r²SCAN gives tetragonal BaAu6Sn2 (space group #123) an abs. cross section per particle volume (small sphere in water, 400–700 nm) of 16 μm²/μm³ and an abs. cross section per particle volume (small sphere in water, 700–1350 nm) of 5.0 μm²/μm³. r²SCAN gives cubic MnCoNiGa (space group #216) an abs. cross section per particle volume (small sphere in water, 400–700 nm) of 14 μm²/μm³ and an abs. cross section per particle volume (small sphere in water, 700–1350 nm) of 8.4 μm²/μm³. r²SCAN gives cubic Sr4Mg6F19 (space group #197) an abs. cross section per particle volume (small sphere in water, 400–700 nm) of 2.7 μm²/μm³ and an abs. cross section per particle volume (small sphere in water, 700–1350 nm) of 14 μm²/μm³. r²SCAN gives Cu4AuZn8 (space group I4/mmm) an abs. cross section per particle volume (small sphere in water, 400–700 nm) of 8.8 μm²/μm³ and an abs. cross section per particle volume (small sphere in water, 700–1350 nm) of 2.5 μm²/μm³. r²SCAN predicts that Ag5Au3 (space group I-4m2) has an abs. cross section per particle volume (small sphere in water, 400–700 nm) of 42 μm²/μm³ and an abs. cross section per particle volume (small sphere in water, 700–1350 nm) of 0.71 μm²/μm³. r²SCAN gives Ag5Au2Zn5 (space group C2/m) an abs. cross section per particle volume (small sphere in water, 400–700 nm) of 20 μm²/μm³ and an abs. cross section per particle volume (small sphere in water, 700–1350 nm) of 1.5 μm²/μm³. r²SCAN predicts that cubic CoInSb (space group #216) has an abs. cross section per particle volume (small sphere in water, 400–700 nm) of 14 μm²/μm³ and an abs. cross section per particle volume (small sphere in water, 700–1350 nm) of 6.2 μm²/μm³. r²SCAN predicts that orthorhombic Sr3Ag3Zn2 (space group #63) has an abs. cross section per particle volume (small sphere in water, 400–700 nm) of 31 μm²/μm³ and an abs. cross section per particle volume (small sphere in water, 700–1350 nm) of 5.0 μm²/μm³. r²SCAN gives cubic HfPdPtIn (space group #216) an abs. cross section per particle volume (small sphere in water, 400–700 nm) of 20 μm²/μm³ and an abs. cross section per particle volume (small sphere in water, 700–1350 nm) of 5.7 μm²/μm³. r2SCAN+rVV10 gives monoclinic AuAsTe4 (space group #12) an abs. cross section per particle volume (small sphere in water, 400–700 nm) of 9.0 μm²/μm³ and an abs. cross section per particle volume (small sphere in water, 700–1350 nm) of 0.97 μm²/μm³. r²SCAN predicts that monoclinic Y2HfAu6 (space group #12) has an abs. cross section per particle volume (small sphere in water, 400–700 nm) of 18 μm²/μm³ and an abs. cross section per particle volume (small sphere in water, 700–1350 nm) of 6.9 μm²/μm³. r²SCAN gives tetragonal LaPt3Sn (space group #99) an abs. cross section per particle volume (small sphere in water, 400–700 nm) of 15 μm²/μm³ and an abs. cross section per particle volume (small sphere in water, 700–1350 nm) of 4.6 μm²/μm³.